Computed values

formula & symmetry & system & method & result \\
\hline
GeTe$_3$ & P4/mmm & - & r²SCAN & volume 29.9 Å³/atom \\
In$_2$CS & I$\bar{4}$2d & uniaxial [110] strain of +3% & r²SCAN & volume 21.0 Å³/atom \\
Pb5CdSe3Te3 & P3m1 & -3% biaxial strain in the (11-20) plane & PET-MAD-S 1.6 (machine-learned potential) & volume 30.3 Å³/atom \\
Ta$_2$MnS$_2$Se$_4$ & P3m1 & - & rev-vdW-DF2 & density of states within about 0.2 eV of the Fermi level 0.826 states/eV per atom; spin polarisation near the Fermi level -18.30 %; largest spin moment on one atom 2.578 μB \\